DFT results

When a C atom (in C2H5Zn; bonded to 2 H, C and Zn) of the adsorbed product of the step O-H* + ZnEt2 → O-ZnEt* + C2H6 on hydroxylated m-HfO2(-111) with 2.3 terminal OH, 2.3 bridging OH and 2.3 H2O per nm² (coverage 0.76 per nm²) is calculated with PBEsol ΔSCF on r2SCAN+rVV10 geometries (remark: its lab check passed, but had no case like this; the product may have lower forms), the C 1s binding energy (referenced to the vacuum level of the adsorbate-free surface, calibrated to one measured line) is 288.66 eV. We ran HISS on interstitial In atom in the vicinity of the a-HfO2/a-In3GaZn2O8 interface (0.5 Å into the amorphous HfO2 from interface 1, bonded to 5 O at charge +3, bonded to 5 O + 1 Zn at charge +1) (remark: one site in one model; one charge is only metastable; includes a wider rearrangement of the stack; the defect moves or rebonds away from this site; the same calculation in HSE06 missed its lab check) and found that its +3/+2 CTL referenced to the VBM of amorphous In3GaZn2O8 is 3.91 eV. When Mg on In's site next to Se on P's site in zinc-blende InP (F-43m) (charge 0, atom: Se with 1 Mg at 2.63 Å and 3 In at 2.70 Å, part of the defect) is calculated with r²SCAN, the net Bader charge on Se in the ground state is -0.93 e. We ran GGA-PBEsol on diffusion of the Ru vacancy along the coincidence interface of RuAl(110) with N-terminated TiN(111) (matched at 13:21 surface cells, rotated by 11.3°, TiN strained by 1.7% and -1.2%) (remark: the same calculation in r2SCAN missed its lab check; an idealized interface) and found that its barrier height for diffusive migration along [001] is 2.82 eV, its barrier height for diffusive migration along [1-10] is 2.82 eV, its minimum migration barrier over directions, relative to the bulk value is 0.63 eV and its migration barrier in the easiest direction minus the bulk's, plus the segregation energy is -1.29 eV.